Task: estimate the r2SCAN ΔSCF result for a Zn atom (neighbours O at 1.90, 2.03 and 2.06 Å; H at 1.70 Å; nearest metal Zn at 2.83 Å; 1.7 Å from the defect) at two interstitial H from a split H2 (charge 0; as one H on metal and a hydroxyl; the metals nearest to either H are Zn at 1.7 Å, In at 2.1 Å, In at 2.6 Å, In at 2.8 Å and In at 2.9 Å) in amorphous InZnO_x (In/Zn = 2/1) (remark: not checked against measurements; a learned potential made the glass).
Answer: Zn 2p chemical shift in binding energy, referenced to the average of all Zn sites in the defect-free film 0.12 eV

Q: What does r2SCAN+rVV10//rev-vdW-DF2 give for the reaction Rh(CH2CHCHCH2)(Cp)* + O* → Rh(Cp)* + CH2CHCH(CH2)O* on Rh(100) (remark: the same calculation in rev-vdW-DF2 missed its lab check; an adsorbate's ring lies on the surface, and has nearly left its metal; the saddle is only one stage's, and another may be higher; a lower path, on which other bonds change too, may exist; DFT didn't follow the whole path)?
A: The E_TS − E_IS, with the reactants adsorbed separately as the initial state is 2.70 eV.

Task: estimate the RPBE//r2SCAN+rVV10 result for the reaction 1/2 Br2(g) → Br(surface) on initially unpassivated GaAs(110) with bromine adsorbed to an areal density of 1.5 atoms/nm² (cell area 1.35 nm²) (remark: r2SCAN+rVV10 missed its lab check on metals).
Answer: ΔE_r averaged over coverage from 0 to this value -1.00 eV

Q: What does PBEsol ΔSCF on r2SCAN+rVV10 geometries give for an Al atom (in C4H10AlO4; bonded to 2 O, and to 3 O of the surface) of the adsorbed product of the step O-AlMe(OiPr)* + O3 → O-Al(OiPr)(OOOMe)* (earlier: AlMe2(OiPr) monomer binds at O-H and loses Me as CH4) on α-Al₂O₃ (0001) (hydroxylated, bridging OH: 15.3 nm⁻²) (adsorbate coverage of 0.73 per nm²) (remark: its lab check passed, but had no case like this; its calibration, in a metal, may not carry over; the product may have lower forms)?
A: The binding energy E_b of the aluminum 2p3/2 level with respect to the vacuum level of the surface without adsorbates (calibrated to one measured line) is 77.64 eV.

Task: estimate the ωB97M-V/SMD//B3LYP-D4 with no outer waters result for the aqueous conversion of [Sr(C4H4O6)(OH)(H2O)5]⁻ (distorted pentagonal bipyramidal, singlet, ligand bound by 1 carboxyl O, protonated at alcohol O ×2) to [Sr(C4H4O6)(OH)(H2O)4]⁻ (capped octahedral, singlet, ligand bound by 2 carboxyl O, protonated at alcohol O ×2) (balanced by liquid water; ligand, in any protonation state: L-tartrate) (remark: not checked against measurements).
Answer: standard free energy change ΔG° at 25 °C 3.7 kJ mol⁻¹

Q: What does HSE06 hybrid DFT give for polar orthorhombic (Pca21) Hf₀.₅Zr₀.₅O₂ with Al on 6.25% of the cation sites and F on 3.12% of the anion sites (zero stress, one Hf₁₅Zr₁₅Al₂O₆₂F₂ special quasirandom structure (SQS)) (remark: not checked against measurements)?
A: The bulk modulus (Voigt–Reuss–Hill average) is 191 GPa and the shear modulus (Voigt–Reuss–Hill average) is 100 GPa.

Q: What does r2SCAN on r2SCAN+rVV10 geometries give for the adsorbed product of the step WF6 → WF5* + F* on adsorbate-free Pt(111) (adsorbate coverage of 0.94 per nm²) (remark: the program warned about the relaxation's electronic state; the product may have lower forms)?
A: The surface work function in the presence of the adsorbate is 6.75 eV.

Task: estimate the r2SCAN ΔSCF on HSE06 geometries result for an O atom (bonded to 2 Si at 1.62 to 1.65 Å with an angle of 137°; 3.8 Å from the defect's centre; 0.5 Å into the amorphous SiO2 from the interface) at a Si dangling bond (backed by three Si, a centre of the Pb family) (charge +1; 1.5 Å into the Si from the interface) in a stack of SiO₂ on (111) silicon (remark: atoms' shifts narrowly missed their lab check; one small model of the interface; a final state kept from drawing electrons into an empty level).
Answer: O 1s core-level shift relative to the same atom in the defect-free structure 0.30 eV